Computed values

With r2SCAN on HSE06 geometries, we obtain for Re on Al's site in wurtzite AlN (P63mc) (charge +2, spin 1, about C3v symmetry) a sum of Al atomic spin populations of 0.15 electrons, a sum of N atomic spin populations of 0.50 electrons and a sum of Re atomic spin populations of 1.35 electrons.